Crystal  Space group  Case  Theory  Remark  Result
Cr<sub>2</sub>TiO<sub>4</sub>  C2/c, #15  vanadium at the titanium position, on 1 of 4 sublattice sites  DFT-r2SCAN  -  net spin magnetization integrated over the cell 1 Bohr magnetons; largest local spin magnetic moment μ<sub>spin</sub> 3.085 Bohr magnetons
Sn<sub>3</sub>Ge<sub>3</sub>Se<sub>5</sub>Te  P1, #1  neutral antisite tellurium on the tin sublattice (TeSn) (next to 5 Se and 1 Te), simulation box of 36 atoms  DFT-r2SCAN  -  average outward displacement of the defect's nearest neighbors 0.098 angstrom; displacement d<sub>max</sub> of the most displaced host atom 0.430 angstrom
SrMgH<sub>4</sub>(010)  Cmc2<sub>1</sub>, #36  film thickness 6.6 Å  DFT-HSE06  -  calculated direct gap E<sub>g</sub>,dir 4.437 eV
Sr<sub>2</sub>Bi<sub>2</sub>Cu<sub>2</sub>S<sub>4</sub>TeSe  Amm2, #38  -  DFT-r2SCAN  -  atomic volume 25.4 Å^3/atom
Hf<sub>2</sub>Ni<sub>2</sub>GaBi  I-42d, #122  -  DFT-PBEsol  -  atomic volume 18.0 Å^3/atom
Ca<sub>2</sub>Al<sub>2</sub>Se<sub>5</sub>  P-3m1, #164  germanium at the aluminum position (GeAl), on 1 of 8 sublattice sites  PBEsol+D3(BJ)  doubtful: the moment doesn't fit the electron count, so bands are partly filled on this k-mesh  calculated energy of the lowest unoccupied state relative to the highest occupied state 0.000 eV
SiSbSe3  R-3  -  HSE06+D3  -  calculated electronic band gap 1.14 eV
MgLa2MnO6  R-3  -  DFT-r2SCAN  -  unit cell dimension a 5.512 angstrom; c 13.27 angstrom
CrFeAs  P-62m, #189  nickel at the chromium position (NiCr), on 1 of 9 sublattice sites  DFT-r2SCAN  not the ground state; doubtful: it includes the strain energy of another functional's geometry  substitution energy -0.55 eV
Ir<sub>3</sub>Co(100)  Imm2, #44  film thickness 8.1 Å  vdW-DF-C09  -  net magnetic moment μ 0.42 μB/atom
Mn<sub>2</sub>Ni<sub>2</sub>PdCu  I4/mmm, #139  -  N12  -  net magnetic moment μ 1.45 μB/atom
Pd<sub>8</sub>In(110)  I4/mmm, #139  film thickness 17.6 Å  BEEF-vdW  -  DOS within ~0.2 eV of E<sub>F</sub> 1.243 states/eV per atom